Simulation summary

Within r2SCAN+rVV10, the reaction SiMe2(nBu)(NMe2) → C8H20NSi* + H* (by C-H scission; SiMe2(nBu)(NMe2) = butyl(dimethylamino)dimethylsilane) on clean tungsten (110) surface (1.13 nm² periodic slab model) (remark: crowded by its periodic images) is found to have a Bader net atomic charge of the reacting W at the saddle point of 0.22 e, a Bader net atomic charge of the reacting C at the saddle point of -1.01 e and a Bader net atomic charge of the reacting H at the saddle point of -0.10 e.